When the band of the antisymmetric Si-N stretch of N bonded to Hf and two Si (one mode per cell) at the reacting site before the step N-HfCl2(NH2)* + NH3 → N-HfCl(NH2)2* + HCl (earlier: HfCl4 binds at N-H and loses Cl as HCl, then NH3 replaces the grafted group's Cl with NH2, releasing HCl) on β-Si₃N₄(0001) with NH₂ and NH coverages of 6.0 and 6.0 nm⁻² (computational cell 1.5 nm² in area) is calculated with rev-vdW-DF2, the mean length of the bonds involved in the stretch is 1.706 Å.